| crystal | symmetry | system | functional | displacement of Sc from the lattice site in charge state +3 [Å] |
|---|---|---|---|---|
| α-quartz silicon(IV) oxide | P3221, no. 154 | scandium incorporated on the silicon sublattice (Sc_Si) | DD-RSH-CAM | 2.22 |